With HSE06 + SOC, we obtain for the InAlP (In content 93.75%)/In0.8125Ga0.1875As0.25P0.75 heterojunction, (001) orientation, at the in-plane lattice constant of InP an electron barrier from In0.9375Al0.0625P into In0.8125Ga0.1875As0.25P0.75 of -0.161 eV, a hole barrier from In0.9375Al0.0625P into In0.8125Ga0.1875As0.25P0.75 of -0.173 eV, a theoretical band gap Eg of In0.9375Al0.0625P of 1.483 eV and a theoretical band gap Eg of In0.8125Ga0.1875As0.25P0.75 of 1.149 eV.

Calculations on the tetragonal Sr3SiO5(101)/hexagonal InGaO3(10-12) interface with r²SCAN+rVV10 yield an interfacial work of separation of 1.82 J/m2, a minimum distance across the interface d_min of 1.89 Å and an interface dipole barrier of -2.38 eV.